We ran DFT-r2SCAN on Gd1 Ge3 Ni1 (Cmmm, #65) and found that its equilibrium crystal shape (ECS) elongation is 1.32, its flatness of the equilibrium crystal shape is 1.04, its Wulff-shape surface energy Σγ_hkl A_hkl/ΣA_hkl is 1.178 J/m2, its formation energy E_f of 5 nm NPs is -0.422 eV/atom and its Wulff shape sphericity Ψ is 0.92.